Computed values

Crystal	Symmetry	Case	Functional	Result
ScCu2O4	I41/a	-	r2SCAN+D3(BJ)	density of states within about 0.4 eV of the Fermi energy 0.255 states/eV per atom; degree of spin polarisation around EF 89.46 %; largest single-site spin moment (m_max) 0.339 Bohr magnetons
Mg₂Ag₃In	Cmmm	-	GGA-PBEsol	density of states within about 0.4 eV of the Fermi energy 0.222 states/eV per atom
ordered Hf₀.₅Zr₀.₅W₂	F4̄3m	-	MS-B86bl	density of states within about 0.4 eV of the Fermi energy 0.457 states/eV per atom
La3PdGe3	Imm2	neutral La vacancy (next to 5 Ge and 2 Pd), 35-atom cell	optPBE-vdW	density of states within about 0.4 eV of the Fermi energy 0.753 states/eV per atom
LaPd₇	Fm3̄m	substitutional yttrium impurity at the lanthanum site (Y_La), substitution level 1/4	HSE06 hybrid DFT	density of states within about 0.4 eV of the Fermi energy 0.697 states/eV per atom
BaMnAl₃	Pm3̄m	-	HSE06 hybrid DFT	density of states within about 0.4 eV of the Fermi energy 0.273 states/eV per atom; VRH shear modulus G 55.99 GPa; E_Hill 134.9 GPa; C11 207.8 GPa; C12 10.20 GPa; C44 37.54 GPa
LaPd₄Se₂	P4₂/mnm	substitutional potassium impurity at the lanthanum site (K_La), substitution level 1/4	r2SCAN+rVV10	density of states within about 0.4 eV of the Fermi energy 0.509 states/eV per atom
Nb₃Mo	P4/mmm	-	GGA-PBEsol	density of states within about 0.4 eV of the Fermi energy 1.095 states/eV per atom
Ti2Co3Sn2	R3m	-	DFT-LDA	density of states within about 0.4 eV of the Fermi energy 0.644 states/eV per atom; degree of spin polarisation around EF 24.80 %; largest single-site spin moment (m_max) 0.601 Bohr magnetons
MgY₃N	Pm3̄m	neutral yttrium monovacancy (V_Y), 40 atoms/cell	r2SCAN meta-GGA	density of states within about 0.4 eV of the Fermi energy 0.774 states/eV per atom
MgCu6O8	Fm-3m	-	DFT-LDA	density of states within about 0.4 eV of the Fermi energy 0.456 states/eV per atom
AuCu₆Sn₅	P6̄m2	substitutional palladium impurity at the copper site (Pd_Cu) (site 1 of 3), substitution level 1/18	DFT-LDA	density of states within about 0.4 eV of the Fermi energy 0.359 states/eV per atom
ordered CaAl₀.₅Ga₃.₅	C222	-	GGA-PBEsol	density of states within about 0.4 eV of the Fermi energy 0.260 states/eV per atom; maximum zone-centre phonon frequency ω_max of the modelled cell 281.4 cm^-1; mixing energy relative to CaAl₄ and CaGa₄ in the I4/mmm structure -14.16 meV per atom
BaIr₂Sn₂	I4/mmm	-	GGA-PBEsol	density of states within about 0.4 eV of the Fermi energy 0.394 states/eV per atom
Ti₅MnIr₆	Immm	substitutional zirconium impurity at the titanium site (Zr_Ti) (next to 8 Ir), substitution level 1/10	GGA-PBEsol	density of states within about 0.4 eV of the Fermi energy 0.665 states/eV per atom; degree of spin polarisation around EF -9.76 %; total spin magnetic moment of the cell 3.358 Bohr magnetons; largest single-site spin moment (m_max) 2.439 Bohr magnetons
Si₃C₄	Imm2	-	GGA-PBEsol	density of states within about 0.4 eV of the Fermi energy 0.110 states/eV per atom
NaSrTa₂O₆	Cmmm	-	vdW-DF2	density of states within about 0.4 eV of the Fermi energy 0.180 states/eV per atom
InGa₃B₂As₆	Pm	substitutional germanium impurity at the arsenic site (Ge_As) (site 3 of 6), substitution level 1/12	WC	density of states within about 0.4 eV of the Fermi energy 0.145 states/eV per atom
Zr₆IrSb₂	P31m	-	MGGAC	density of states within about 0.4 eV of the Fermi energy 0.703 states/eV per atom
Cu₂FeGe₃	Cmmm	-	SOGGA	density of states within about 0.4 eV of the Fermi energy 0.606 states/eV per atom; degree of spin polarisation around EF -5.24 %; largest single-site spin moment (m_max) 0.672 Bohr magnetons
RhPd₃Te₆	R3	-	r2SCAN meta-GGA	density of states within about 0.4 eV of the Fermi energy 0.523 states/eV per atom
Hf₃ZrTiN₅	R3m	neutral nitrogen monovacancy (V_N) (site 2 of 5), 40 atoms/cell	GGA-PBEsol	density of states within about 0.4 eV of the Fermi energy 0.337 states/eV per atom
SrPt₂B	P3₂12	substitutional gallium impurity at the boron site (Ga_B), substitution level 1/9	GGA-PBEsol	density of states within about 0.4 eV of the Fermi energy 0.355 states/eV per atom
YIrBi	P31m	neutral yttrium self-interstitial (Yᵢ), 27 atoms/cell	HSE06 hybrid DFT	density of states within about 0.4 eV of the Fermi energy 0.320 states/eV per atom
TaWGe	P6̄2m	-	r2SCAN-L	density of states within about 0.4 eV of the Fermi energy 0.403 states/eV per atom
Hf₃VCN₃	Amm2	-	r2SCAN meta-GGA	density of states within about 0.4 eV of the Fermi energy 0.258 states/eV per atom; degree of spin polarisation around EF 13.19 %; largest single-site spin moment (m_max) 1.589 Bohr magnetons
MgPt₄Pd₄	I4/mmm	-	r2SCAN meta-GGA	density of states within about 0.4 eV of the Fermi energy 0.963 states/eV per atom; VRH shear modulus G 71.82 GPa; E_Hill 192.7 GPa; C11 293.3 GPa; C12 129.7 GPa; C13 178.8 GPa
Co2AuSi4	R-3m	-	AM05	density of states within about 0.4 eV of the Fermi energy 0.396 states/eV per atom
CdSn₇O₈	Pmm2	neutral tin monovacancy (V_Sn) (site 3 of 4), 32 atoms/cell	vdW-DF-C09	density of states within about 0.4 eV of the Fermi energy 0.153 states/eV per atom
Ti2Nb5Mo	I4/mmm	Ta substituting for Nb (8-fold site), 20% Ta	r2SCAN meta-GGA	density of states within about 0.4 eV of the Fermi energy 1.415 states/eV per atom
GaAl₅N₃As₃	P1	neutral aluminum monovacancy (V_Al) (next to 5 As), 24 atoms/cell	GGA-PBEsol	density of states within about 0.4 eV of the Fermi energy 0.201 states/eV per atom
L12 TiCo₃	-	-	DFT-LDA	density of states within about 0.4 eV of the Fermi energy 1.405 states/eV per atom; largest single-site spin moment (m_max) 0.001 Bohr magnetons